Simulation summary

bixbyite In<sub>2</sub>O<sub>3</sub> (Ia-3, cubic), In vacancy, charge +2, spin 3/2, on the In site with 6 O at a mean 2.19 Å, about C2 symmetry, nucleus: In with 6 O at 2.13 to 2.20 Å, 2.17 Å from the atom with the most spin, mean of 2 alike by PBEsol on HSE06 geometries (remark: a lower, rearranged state exists; the state is in doubt; the ground state is unsure; not a gapped ground state in this method) -> ¹¹⁵In nuclear quadrupole coupling constant -116 MHz, atomic spin population (Voronoi partitioning) -0.003 electrons